DFT results

Formula; Symmetry; Case; Method; Remark; Result
NbTaAsP; No. 7; -; DFT (r2SCAN); -; volume 16.7 Å³ per atom
AlGaN2; No. 26; (001) plane strained biaxially by -3%; DFT (r2SCAN); -; "lattice constant a 3.053 Å; lattice constant b 5.279 Å; lattice constant c 5.170 Å; density 4.972 g/cm³; mean distance to the nearest neighbour 1.869 Å; shortest distance from N to its first shell of neighbours 1.853 Å"
Ga2Ru2Ge; No. 164; -; DFT (r2SCAN); -; "density of states within about 0.2 eV of the Fermi level 0.474 states/eV per atom; Drude plasma energy (mean over directions) 5.085 eV; Drude plasma energy (in the basal plane) 5.407 eV; Drude plasma energy (along c) 4.371 eV; resistivity times mean free path, ρλ (mean over directions) 11.50 10⁻¹⁶ Ω m²; resistivity times mean free path, ρλ (in the basal plane) 10.51 10⁻¹⁶ Ω m²"
Ag2BaSe2; No. 139; -; DFT (PBEsol); -; calculated smallest direct gap 0.734 eV
AuCd-type IrMo; -; -; DFT (r2SCAN); -; "density of states within about 0.2 eV of the Fermi level 0.665 states/eV per atom; mean Fermi velocity 5.852 10⁵ m/s; Drude plasma energy (mean over directions) 7.020 eV; resistivity times mean free path, ρλ (mean over directions) 6.787 10⁻¹⁶ Ω m²"
InAl4SbAs4; R3m; -; DFT (PBEsol); -; "elastic constant C13 34.59 GPa; elastic constant C33 124.8 GPa; elastic constant C44 29.69 GPa; Poisson's ratio (Hill average) 0.274; Vickers hardness (empirical estimate) 5.115 GPa; longitudinal speed of sound in a polycrystal 5.052 km/s"
Ag3Co3O4; No. 166; -; DFT (PBEsol); "not the ground state; doubtful; without LO-TO splitting"; highest zone-center phonon 575 cm⁻¹
SnCdCu2Se3Te; No. 8; -; BEEF-vdW; -; volume 27.6 Å³ per atom
AuRh; No. 70; -; DFT (r2SCAN); -; "density of states within about 0.4 eV of the Fermi level 0.832 states/eV per atom; spin polarisation near the Fermi level -37.00 %; largest spin moment on one atom 1.039 μB"
Ni4Au; R-3m; at 6 GPa; CHGNet 0.3.0 (machine-learned potential); without LO-TO splitting; highest zone-center phonon 287 cm⁻¹
hafnium disulphide; No. 186; -; r2SCAN+rVV10; -; lowest optical phonon at the zone centre (negative if imaginary) 19.05 cm⁻¹
Sn3Ge5; No. 115; -; HISS; -; volume 26.7 Å³ per atom
carborundum; No. 194; -; SevenNet-l3i5 (machine-learned potential); -; energy relative to the P63mc structure 875.0 meV/atom
WMoSeS3; No. 8; -; rVV10; -; volume 19.3 Å³ per atom
ZnC4H4Se3S; No. 1; -; DFT (r2SCAN); -; "highest zone-centre vibration of the computed cell 3069 cm⁻¹; energy of mixing from ZnC4H4S4 and ZnC4H4Se4 in the C2 structure 1.26 meV/atom"
CuW2CS2; No. 156; -; TPSS; -; calculated band gap 0.00 eV
RuNb3CN2; No. 44; -; r2SCAN+SOC; -; formation energy -0.67 eV per atom
TcCsF6; No. 225; -; AM05; -; bulk modulus 10 GPa
K4RbCsTe2H2; No. 139; uniaxial strain ∥ [110]: -4.5%, transverse dimensions constant; DFT (r2SCAN); -; "mean electronic relative permittivity 3.675; long-wavelength refractive index (mean over directions) 1.917"
BeMgC4; No. 65; -; AFQMC; -; cohesive energy 5.392 eV/atom
Hg6CdSe5Te2; No. 160; -; N12; -; calculated band gap 0.00 eV
Zn2SSe; No. 186; -; hybrid DFT (HSE06); -; calculated band gap 2.66 eV
Ga2BAs3; No. 44; constrained to the Ga2BP3 lattice; DFT (PBEsol); without LO-TO splitting; highest zone-center phonon 704 cm⁻¹
ZnMgSSe; No. 160; (10-10) plane strained biaxially by +3%; DFT-LDA; -; "energy relative to the unstrained cell 12.38 meV/atom; mean in-plane stress, positive in tension 2.961 GPa"